Relaxed structures from a DFT study of the reaction Mo((CH3)3CN)2(N(CH3)2)2* → Mo((CH3)3CN)2(CH3NCH2)(N(CH3)2)* + H* on Si-terminated tetragonal MoSi2(112) precovered with 3.6 I per nm²

They can include metastable forms and reference structures, such as a clean host or a free molecule. Learned potentials proposed many of the starting structures, and made any amorphous part.

A slab (I6Mo32Si80), relaxed in rev-vdW-DF2 with the first 64 atoms held:
118
Lattice="12.8556 0 0 -0.0108 12.8556 0 0 0 27.5" pbc="T T F"
Si 0.033 0.033 6
Si 6.461 0.033 6
Si 3.244 3.247 6
Si 9.672 3.247 6
Si 0.028 6.461 6
Si 6.456 6.461 6
Si 3.239 9.675 6
Si 9.667 9.675 6
Si 4.03 0.817 6.673
Si 10.458 0.817 6.673
Si 0.814 4.031 6.673
Si 7.242 4.031 6.673
Si 4.025 7.245 6.673
Si 10.453 7.245 6.673
Si 0.808 10.459 6.673
Si 7.236 10.459 6.673
Mo 1.63 1.631 7.321
Mo 8.058 1.631 7.321
Mo 4.841 4.845 7.321
Mo 11.269 4.845 7.321
Mo 1.624 8.059 7.321
Mo 8.052 8.059 7.321
Mo 4.836 11.273 7.321
Mo 11.263 11.273 7.321
Si 5.657 2.445 7.968
Si 12.085 2.445 7.968
Si 2.44 5.659 7.968
Si 8.868 5.659 7.968
Si 5.652 8.873 7.968
Si 12.079 8.873 7.968
Si 2.435 12.087 7.968
Si 8.863 12.087 7.968
Si 0.015 0.015 8.641
Si 6.443 0.015 8.641
Si 3.226 3.229 8.641
Si 9.654 3.229 8.641
Si 0.01 6.443 8.641
Si 6.438 6.443 8.641
Si 3.221 9.657 8.641
Si 9.649 9.657 8.641
Mo 4.042 0.829 9.289
Mo 10.47 0.829 9.289
Mo 0.826 4.043 9.289
Mo 7.253 4.043 9.289
Mo 4.037 7.257 9.289
Mo 10.465 7.257 9.289
Mo 0.82 10.471 9.289
Mo 7.248 10.471 9.289
Si 1.642 1.643 9.937
Si 8.069 1.643 9.937
Si 4.853 4.857 9.937
Si 11.281 4.857 9.937
Si 1.636 8.071 9.937
Si 8.064 8.071 9.937
Si 4.847 11.285 9.937
Si 11.275 11.285 9.937
Si 5.639 2.427 10.609
Si 12.066 2.427 10.609
Si 2.422 5.641 10.609
Si 8.85 5.641 10.609
Si 5.633 8.855 10.609
Si 12.061 8.855 10.609
Si 2.417 12.069 10.609
Si 8.845 12.069 10.609
Mo 3.235 3.225 11.249
Mo 9.657 3.231 11.248
Mo 0.036 0.013 11.261
Mo 6.442 0.021 11.268
Mo 0.011 6.437 11.251
Mo 6.439 6.446 11.25
Mo 3.217 9.682 11.266
Mo 9.65 9.661 11.254
Si 3.994 0.839 11.832
Si 10.461 0.806 11.85
Si 7.243 4.031 11.845
Si 10.443 7.231 11.849
Si 0.806 4.021 11.852
Si 4.016 7.236 11.86
Si 0.822 10.441 11.858
Si 7.231 10.454 11.86
Si 8.065 1.651 12.698
Si 4.829 4.869 12.743
Si 4.851 11.25 12.745
Si 11.262 11.259 12.716
Si 1.644 1.64 12.786
Si 11.28 4.841 12.771
Si 8.065 8.049 12.752
Si 1.617 8.065 12.779
Mo 2.407 5.63 13.126
Mo 5.626 8.841 13.13
Mo 12.034 8.826 13.116
Mo 5.631 2.43 13.158
Mo 12.051 2.408 13.153
Mo 8.836 5.626 13.151
Mo 8.846 12.039 13.169
Mo 2.391 12.044 13.274
Si 12.83 0.044 13.829
Si 3.265 3.253 13.849
Si 0.053 6.444 13.849
Si 9.648 3.268 13.853
Si 6.421 6.511 13.857
Si 9.701 9.634 13.852
Si 3.236 9.66 13.858
Si 6.578 12.835 13.859
Si 4.345 0.57 14.253
Si 10.316 0.871 14.321
Si 7.111 4.099 14.306
Si 0.871 3.904 14.444
Si 10.505 7.103 14.442
Si 0.469 10.522 14.442
Si 3.862 7.291 14.46
Si 7.344 10.193 14.466
I 2.929 12.707 16.197
I 0.762 3.829 16.944
I 10.334 7.009 16.933
I 0.221 10.363 16.939
I 3.885 7.191 16.961
I 7.256 10.332 16.963
